Simulation summary

Crystal; Symmetry; System; Theory; Remark; Surface energy σ [J/m2]; experiment
Po; Pm-3m; (311) surface, 11.9 Å film; SOGGA; doubtful: it includes the strain energy of another functional's geometry; 0.37; -
CuTiHf (100); P4/nmm; 7.6 Å thick layer; optB88-vdW; doubtful: it includes the strain energy of another functional's geometry; 2.18; -
Sc5IrZn4; P4/mmm; (101) surface, 12.8 Å film; MACE-MPA-0 (machine-learned potential); -; 1.43; -
Cu5Ge (100); Cmmm; 7.3 Å thick layer; GGA-PBEsol; -; 1.57; -
Ga2PdPtLa (100); P4/nmm; 4.3 Å thick layer; PET-OMat-S (machine-learned potential); -; 0.93; -
ZnRh2Sr (11-20); R-3m; 10.9 Å thick layer; HSE; doubtful: it includes the strain energy of another functional's geometry; 1.16; -
Sn2HfGeO8 (001); Immm; 10.0 Å thick layer; mBEEF; doubtful: it includes the strain energy of another functional's geometry; 1.18; -
Sn3GaSc2 (001); I41/amd; 7.5 Å thick layer; r²SCAN; -; 0.98; -
Ga3AlBAs5; Cm; (010) surface, 7.7 Å film; GGA-PBEsol; -; 0.68; -
WVAsP (010); Pmn21; 17.1 Å thick layer; GGA-PBEsol; -; 2.23; -
Al5Ga (10-10); P-3m1; 9.9 Å thick layer; PET-OMat-S (machine-learned potential); -; 0.80; -
Y3C2 (11-20); R-3m; 9.0 Å thick layer; HSE; doubtful: it includes the strain energy of another functional's geometry; 1.55; -
CdPb2SSe2 (100); Imm2; 10.3 Å thick layer; r²SCAN; -; 0.57; -
TiY5N6 (010); C2/m; 10.1 Å thick layer; r²SCAN; -; 1.92; -
Ti2Zr2N3 (110); C2/m; 9.0 Å thick layer; PET-OMAD-S (machine-learned potential); -; 2.53; -
beta-wolfram (110); -; 4.4 Å thick layer; HSE03; doubtful: it includes the strain energy of another functional's geometry; 3.87; W (Im-3m): mean surface energy = 2.8 J/m² (crystal-vapor)
HgGeSe (010); P21/m; 7.9 Å thick layer; GGA-PBEsol; -; 0.28; -
Ru2CeP2 (100); I4/mmm; 4.0 Å thick layer; r²SCAN; -; 1.55; -
Y3PdCu2; P4/mmm; (101) surface, 9.8 Å film; r2SCAN+SOC; -; 1.42; -
Ir2CaO6 (10-11); P-31m; 9.9 Å thick layer; r2SCAN+D3(BJ)-ATM; doubtful; 0.99; -
IrZrAs (11-20); P-6m2; 10.8 Å thick layer; r²SCAN; -; 1.75; -
WZr2Si2 (100); P4/mbm; 10.0 Å thick layer; r2SCAN+SOC; -; 2.66; -
YGeS (101); P4/nmm; 17.2 Å thick layer; mBEEF; doubtful: it includes the strain energy of another functional's geometry; 0.73; -
Hg2MgSe3 (100); Imm2; 6.5 Å thick layer; LDA; doubtful: it includes the strain energy of another functional's geometry; 0.40; -
Zr4ZnSb; P4/mcc; (101) surface, 8.6 Å film; GGA-PBEsol; -; 1.59; -
Pt4Ru5 (100); I4/mmm; 8.1 Å thick layer; PET-OMAD-S (machine-learned potential); -; 2.82; -
AlMo2WN4 (11-20); P3m1; 5.9 Å thick layer; MACE-MPA-0 (machine-learned potential); -; 1.31; -
MnAg3F7 (010); Cm; 7.1 Å thick layer; PET-OMat-S (machine-learned potential); -; 0.27; -
Ru6Mo (100); C2/m; 8.4 Å thick layer; PET-MAD-S 1.6 (machine-learned potential); -; 3.08; -
Au2Ni (001); C2/m; 13.4 Å thick layer; GGA-PBEsol; -; 1.26; -
Ti3WC4 (100); I4/mmm; 4.3 Å thick layer; HSE12s; doubtful: it includes the strain energy of another functional's geometry; 1.94; -
MoNbTi2C4 (11-20); R-3m; 4.6 Å thick layer; r2SCAN+SOC; doubtful: it includes the strain energy of another functional's geometry; 3.43; -